DFT results

At the PBEsol level, the (001) surface plane of Ti-Nb compound TiNb2 in Cmcm (11.9 Å thin film) shows a surface energy of 2.10 J/m².
According to r2SCAN+SOC, the (10-10) surface plane of Sr-Au-In compound SrAu2In in P63/mmc (8.3 Å thin film) (remark: doubtful: it includes the strain energy of another functional's geometry) has a surface energy of 0.90 J/m².
At the LDA level, the (110) surface plane of Sr-Mg-Zn compound Sr2MgZn in P4/mmm (8.2 Å thin film) (remark: doubtful: it includes the strain energy of another functional's geometry) shows a surface energy of 0.59 J/m².
At the HSE06 level, the (100) surface plane of TbNi2P2 (terbium nickel phosphide) in I4/mmm (7.7 Å thin film) (remark: doubtful: it includes the strain energy of another functional's geometry) shows a surface energy of 1.65 J/m².
According to LDA, the (110) surface plane of Zr4CN3 in P4/mmm (6.9 Å thin film) (remark: doubtful: it includes the strain energy of another functional's geometry) has a surface energy of 1.85 J/m².
At the r²SCAN level, the (100) surface plane of LaSnSe (lanthanum tin selenide) in P4/nmm (16.7 Å thin film) shows a surface energy of 0.90 J/m².
At the PET-OMat-S (machine-learned potential) level, the (10-10) surface plane of Ce-Pd-In compound CePd2In in P63/mmc (11.9 Å thin film) shows a surface energy of 1.07 J/m².
According to PET-OMat-S (machine-learned potential), the (110) surface plane of Co2AlSi (cobalt aluminum silicide) in P4/mmm (11.4 Å thin film) has a surface energy of 1.68 J/m².
At the r2SCAN+SOC level, the (100) surface plane of LaPtRhGe2 (lanthanum platinum rhodium germanide) in P4/nmm (4.3 Å thin film) shows a surface energy of 1.30 J/m².
According to PBEsol, the (110) surface of VNi2Zn in P4/mmm (3.6 Å film) has a surface energy of 2.41 J/m².
At the PET-MAD-S 1.6 (machine-learned potential) level, the (10-10) surface plane of SrAgCu2Sb2 (strontium silver copper antimonide) in P-3m1 (7.6 Å thin film) shows a surface energy of 0.77 J/m².
According to HISS, the (001) surface plane of Ti-In compound Ti8In in I4/mmm (5.9 Å thin film) (remark: doubtful: it includes the strain energy of another functional's geometry) has a surface energy of 1.88 J/m².
According to PBEsol, the (001) surface plane of Hf2VC3 (hafnium vanadium carbide) in I4/mmm (13.3 Å thin film) has a surface energy of 1.75 J/m².
According to r²SCAN, the (100) surface plane of Y-Sc-Sn compound YScSn in P4/nmm (10.9 Å thin film) has a surface energy of 1.33 J/m².
At the SOGGA level, the (001) surface plane of Sr-Cu-Sn compound SrCuSn2 in Cmcm (4.5 Å thin film) (remark: doubtful: it includes the strain energy of another functional's geometry) shows a surface energy of 0.86 J/m².
At the HSE06 level, the (0001) surface of Fe2Ni7 in P-31m (12.0 Å film) (remark: doubtful: it includes the strain energy of another functional's geometry) shows a surface energy of 1.60 J/m².
At the r²SCAN level, the (100) surface plane of CdSbP in C2 (8.8 Å thin film) shows a surface energy of 0.50 J/m².
At the HSE06 level, the (100) surface of SrMgIn3 in I-4m2 (7.0 Å film) (remark: doubtful: it includes the strain energy of another functional's geometry) shows a surface energy of 0.76 J/m².
According to optB86b-vdW, the (110) surface plane of Mg-Ir-Au compound Mg3IrAu2 in P4/mmm (11.0 Å thin film) (remark: doubtful: it includes the strain energy of another functional's geometry) has a surface energy of 1.41 J/m².
At the EAM (force field) level, the (10-10) surface plane of Ta-Pt-Al compound Ta2PtAl3 in P63/mmc (13.4 Å thin film) shows a surface energy of 1.37 J/m².
At the rev-vdW-DF2 level, the (010) surface plane of Pt2GeBi in Pbcm (10.9 Å thin film) (remark: doubtful: it includes the strain energy of another functional's geometry) shows a surface energy of 0.90 J/m².
At the r2SCAN+SOC level, the (010) surface plane of Pt-Pd-In compound PtPdIn in C2/m (4.1 Å thin film) (remark: doubtful: it includes the strain energy of another functional's geometry) shows a surface energy of 1.45 J/m².
According to PBEsol, the (110) surface plane of B-Ta2O5 (9.1 Å thin film) has a surface energy of 1.06 J/m².
At the HSE06 level, the (010) surface plane of Pd-Cu-Zn compound PdCu5Zn6 in Cmmm (5.7 Å thin film) (remark: doubtful: it includes the strain energy of another functional's geometry) shows a surface energy of 1.26 J/m².
According to r2SCAN+SOC, the (101) surface plane of Rh3Si (rhodium silicide) in I4/mcm (10.8 Å thin film) has a surface energy of 2.08 J/m².
According to PET-OMAD-S (machine-learned potential), the (11-20) surface of BaAgZn2 in R3m (11.2 Å film) has a surface energy of 0.64 J/m².
At the PET-MAD-S 1.6 (machine-learned potential) level, the (110) surface plane of Sc-V compound ScV2 in I4/mmm (9.0 Å thin film) shows a surface energy of 2.10 J/m².
At the BLYP level, the (110) surface of Ti2MoAu in P4/mmm (11.3 Å film) (remark: doubtful: it includes the strain energy of another functional's geometry) shows a surface energy of 1.36 J/m².
At the r²SCAN level, the (11-20) surface plane of Pt-Ni-Cu-Al compound Pt2NiCuAl6 in P3m1 (4.1 Å thin film) shows a surface energy of 1.57 J/m².
At the LDA level, the (100) surface plane of Ag-In-Sn compound AgIn2Sn2 in I4mm (13.0 Å thin film) (remark: doubtful: it includes the strain energy of another functional's geometry) shows a surface energy of 0.55 J/m².
According to SCAN, the (100) surface plane of AlB2PAs2 in Imm2 (3.5 Å thin film) (remark: doubtful: it includes the strain energy of another functional's geometry) has a surface energy of 0.85 J/m².
According to MACE-MPA-0 (machine-learned potential), the (110) surface of V3Ru2 in P4/mmm (4.2 Å film) has a surface energy of 2.19 J/m².